Computed values

With ωB97M(2)//PBE0-D3(BJ), we obtain for the gas-phase reaction CoBr2 + SiH4 → CoHBr + SiH3Br (remark: not checked against measurements; the saddle lies below the separated products; oxidative addition wasn't searched) an enthalpy of activation, ΔH‡, at T = 298 K for a single step, with separated reactants as the zero of enthalpy of 83.3 kJ mol⁻¹.
Calculations on the gas-phase reaction SiMe3(OMe) → SiHMe3 + HCHO with ωB97M(2)//PBE0-D3(BJ) (remark: not checked against measurements) yield an enthalpy of activation at 298 K (one step) of 315.6 kJ mol⁻¹.
With CCSD(T)//ωB97X-D3(BJ), we obtain for oxygen atom transfer between WO2Cl2 and CO to give WOCl2 and CO2 in the gas phase (remark: the same calculation in ωB97M-V missed its lab check on activation energies; strong spin-orbit coupling is left out; its basis overbinds saddles with such heavy atoms, so the barrier is probably too low) an enthalpy barrier at 298 K with respect to the free reactants on the triplet potential energy surface of 323.8 kJ mol⁻¹.
With PBE0-D3(BJ), we obtain for the gas-phase reaction GeMe3(iBu) → GeHMe3 + Me2C=CH2 (remark: not checked against measurements) an enthalpy of activation at 298 K (one step) of 345.3 kJ mol⁻¹ and a ΔS^‡ for one step at 298 K, 1 bar of -9 J/(mol K).
Calculations on the gas-phase reaction Zr(NEtMe)4 + H2S → Zr(NEtMe)3(SH) + HNEtMe with ωB97M-V//PBE0-D3(BJ) (remark: not checked against measurements; the barrier from the reactants' complex may be much higher) yield an enthalpy of activation, ΔH‡, at T = 298 K for a single step, with separated reactants as the zero of enthalpy of 4.0 kJ mol⁻¹, a Gibbs free energy of activation at 298 K and 1 bar (one step, relative to separated reactants) of 54 kJ mol⁻¹, a Gibbs free energy of activation at 500 K and 1 bar (one step, relative to separated reactants) of 89 kJ mol⁻¹ and a Gibbs free energy of activation at 700 K and 1 bar (one step, relative to separated reactants) of 122 kJ mol⁻¹.
With ωB97M-V//ωB97X-D3(BJ), we obtain for the gas-phase reaction of Rh(CH2CHCH2)3 with (CH3)2NNH2 to form Rh(CH3N(CH3)NH)(CH2CHCH2)2 by proton transfer and CH3CHCH2 elimination (remark: this method missed its lab check on activation energies) an activation enthalpy at 298 K relative to the separated reactants on the singlet surface of 72.6 kJ mol⁻¹.
Calculations on the gas-phase reaction SiCl3N(C(CH3)(NCH3))(CH3) → CH3NC(CH3)NCH2 + SiHCl3 with optB88-vdW//PBE0-D3(BJ) (remark: the same calculation in ωB97M-V missed its lab check on main-group barriers) yield an activation enthalpy at 298 K (one step) of 217.4 kJ mol⁻¹.
With PBE0-D3(BJ), we obtain for the gas-phase reaction SnCl3(OiPr) → SnCl3(OH) + propene (remark: not checked against measurements) an enthalpy of activation at 298 K (one step) of 221.2 kJ mol⁻¹ and a ΔS^‡ for one step at 298 K, 1 bar of 11 J/(mol K).
Calculations on the gas-phase oxidative addition MoCp2 + SiH4 → MoH(SiH3)Cp2 with ωB97M-V//ωB97X-D3(BJ) (remark: this method missed its lab check on activation energies; spin-contaminated) yield an activation enthalpy at 298 K relative to the separated reactants on the singlet surface of 35.3 kJ mol⁻¹.
With ωB97M-V//ωB97X-D3(BJ), we obtain for the gas-phase abstraction GeCl4 + SiH3 → GeCl3 + SiH3Cl (remark: this method missed its lab check on activation energies) an enthalpy barrier at 298 K with respect to the free reactants on the doublet potential energy surface of 25.1 kJ mol⁻¹.
Calculations on the gas-phase reaction Nb(NtBu)(NEt2)3 + H2 → Nb(NtBu)H(NEt2)2 + HNEt2 with r²SCAN-D4//PBE0-D3(BJ) (remark: not checked against measurements) yield an enthalpy of activation, ΔH‡, at T = 298 K for a single step, with separated reactants as the zero of enthalpy of 100.8 kJ mol⁻¹.
Calculations on the addition reaction MoOF4 + HCl → Mo(OH)ClF4 in the gas phase with PW6B95-D3(BJ)//ωB97X-D3(BJ) (remark: not checked against measurements) yield an activation enthalpy at 298 K relative to the separated reactants on the singlet surface of 106.1 kJ mol⁻¹.